[r2SCAN-L] cubic Cr6GaGe (Pm-3), Pb on the Ga site (Pb_Ga), 1 in every 4 substituted: density of states within about 0.4 eV of the Fermi energy = 0.783 states/eV per atom